First-principles data

Compound	Space group	System	Functional	Ionization energy [eV]
half-Heusler LuPtBi(110) surface	F$\bar{4}$3m	9.2 Å slab	DFT-PBE	3.66